First-principles data

Formula  Symmetry  Theory  Calculated energy gap including spin-orbit interaction [eV]
AuBa3P  #11  r2SCAN+rVV10  0.00
ordered Ba0.5Ca0.5Pt4B  #191  r2SCAN  0.00